Calculated properties

Rh(C₂H₄)Cl₂* → RhCl₂* + C₂H₄* on Rh(111) was studied in rev-vdW-DF2, where its length of the breaking Rh-C bond in the transition state equals 2.27 Å, its absolute value of the transition-state imaginary frequency, frozen slab equals 121 1/cm, its q_Bader(ads) at the TS equals -0.54 e and its ΔE_ZPE‡ for the forward reaction equals -0.07 eV.